With DFT (PBEsol), we obtain for In4GaP5 in Imm2 (-3.6% uniaxial strain along [001], other dimensions held) a me* of 0.07 m₀. Calculations on ScInN2 in P3m1 with DFT-LDA yield a me* of 0.21 m₀. Calculations on rock-salt RbI in Fm-3m with DFT-LDA yield a me* of 0.30 m₀. When it is measured, the electron mass is 0.72 m_e (polaron mass, low temperature, cyclotron resonance). Calculations on Ga₄I₇ in R3̄m (in the Ga₄Br₇ lattice) with DFT (PBEsol) yield a me* of 0.18 m₀. With PBE+D3, we obtain for In₂GaP₃ in Imm2 (+1.5% [100] uniaxial strain, lateral dimensions fixed) a me* of 0.05 m₀. Calculations on Y₂HfGeO₇ in Cm with DFT (PBEsol) yield a me* of 0.48 m₀. Calculations on MoSeTe in P6̄m2 with TPSS (remark: doubtful) yield a me* of 0.70 m₀. With DFT (PBEsol), we obtain for Fe₂Si₃ in P4̄c2 (uniaxial strain ∥ [100]: -0.75%) (remark: doubtful: the gap is so narrow that the bands may be inverted) a me* of 2.01 m₀. With r2SCAN meta-GGA, we obtain for cuprite Cu₂O ((001) in-plane biaxial strain of +2.4%, no out-of-plane cell relaxation) a me* of 0.90 m₀. In experiments on unstrained Cu2O (Pn-3m), the electron mass is 0.96 m_e. Calculations on GaB4P5 in Cm (+3.6% shear strain between [001] and [010]) with PBE+D3 yield a me* of 0.33 m₀. With SCAN, we obtain for kalsilite (KAlSiO₄) in P6₃ a me* of 0.50 m₀. Calculations on SnGe₄Si₇ in Cm (uniaxial strain ∥ [010]: +2.25%) with r2SCAN meta-GGA yield a me* of 0.32 m₀. Calculations on LiBiPCl in Pmn2₁ with DFT (PBEsol) yield a me* of 0.14 m₀. With DFT (PBEsol), we obtain for Sr₂HfSnO₆ in I4/m a me* of 0.39 m₀. Calculations on Ba₃Ge₂ in P4₃2₁2 with PBE+D3 yield a me* of 0.70 m₀. With r2SCAN+D3(BJ), we obtain for ordered Ge₀.₂₅Si₀.₇₅O₂ in P3 (1.5 GPa) a me* of 0.61 m₀. With r2SCAN meta-GGA, we obtain for CuCrO₂ in C2/m (uniaxial strain ∥ [001]: +2.4%) a me* of 0.81 m₀. Calculations on double perovskite Ba₂NiWO₆ with mBJ yield a me* of 2.59 m₀. With DFT-LDA, we obtain for TiO₂(B) (+0.8% biaxial strain parallel to (001)) a me* of 2.04 m₀. When unstrained TiO2 (anatase, I41/amd) is measured, the electron mass is 1 m_e (smallest effective mass, slightly oxygen-deficient). With DFT (PBE), we obtain for Ca₂SbTaO₆ in I4/m (6 GPa) a me* of 0.59 m₀. Calculations on HfGeSi₂O₈ in Immm (in the HfSnSi₂O₈ lattice) with RPBE yield a me* of 0.26 m₀. Calculations on Mg₂GeTiO₆ in Cc with MS2 yield a me* of 0.51 m₀. With r2SCAN meta-GGA, we obtain for Ba₂GaVO₆ in Pmm2 (remark: doubtful) a me* of 1.09 m₀. Calculations on ZnGa₂S₂Se₂ in C2 with DFT (PBEsol) yield a me* of 0.17 m₀. With DFT (PBEsol), we obtain for BaSrTiZrO6 in F-43m a me* of 0.58 m₀. Calculations on CuMgHBr₂ in P2/m with DFT (PBEsol) yield a me* of 0.45 m₀. Calculations on Li₂SrSnS₄ in I4̄2m (3 GPa) with optB88-vdW yield a me* of 0.76 m₀. With revPBE, we obtain for PbAl2HfO6 in Imm2 a me* of 1.16 m₀. With r2SCAN meta-GGA, we obtain for Sr₂SnZrO₆ in P4/mmm a me* of 0.33 m₀. Calculations on ordered Ba₀.₅Sr₀.₅TiO₃ in Amm2 (uniaxial strain ∥ [001]: +0.75%) with DFT (PBE) yield a me* of 0.65 m₀. Calculations on phenacite-type Ge₃N₄ (uniaxial strain ∥ [11̄00]: +2.25%) with DFT (PBE) yield a me* of 0.20 m₀. With r2SCAN meta-GGA, we obtain for Mg₃P₂ in P3̄m1 a me* of 0.34 m₀.